Computed values

r²SCAN+rVV10 run on Al16Pd7Sc6 (Fm-3m, No. 225) finished: density = 5.06 g/cm³, energy above competing phases = 3 meV/atom, cohesive energy = 4.77 eV/atom, states at Fermi level = 0.49 per eV per atom
DFT-r2SCAN run on Ca3HfSi2O9 (P21/c), (10-2) surface finished: surface energy = 0.92 J/m2
DFT-r2SCAN run on Ca7W4O19 (C2/m) finished: energy of formation = -2.90 eV/atom
DD-r²SCANH with spin-orbit coupling run on OS2Y2 (P2_1/c, No. 14) finished: excess of the least direct gap over the band gap by DD-r2SCANH = 0.11 eV
DFT-r2SCAN run on CuCo4GaO8 (F-43m), neutral O vacancy, O-rich finished: defect formation energy = 3.57 eV
DFT-r2SCAN run on As2Hf3Ru3Sn (P-62m, No. 189) finished: volume = 17.0 Å³/atom
DFT-r2SCAN run on Ca2Mg12Pt7 (P-6, No. 174), (10-11) face finished: surface energy = 1.09 J/m2
DFT-r2SCAN run on Ba3O15Ta5 (P4/mbm, No. 127), (110) face finished: surface energy = 1.18 J/m2
r²SCAN+rVV10 run on BaSc2F8 (C2) finished: shear modulus = 25 GPa, Young's modulus = 64 GPa
DFT-r2SCAN run on Ca3Ge4Ni4 (Immm, No. 71), (100) face, spin-restricted finished: work function = 3.69 eV
DFT-r2SCAN run on C15 Ir2Nd finished: bulk modulus = 200 GPa
r²SCAN+rVV10 run on Ca2BiFeS5 (Pnma) finished: volume = 22.7 Å³/atom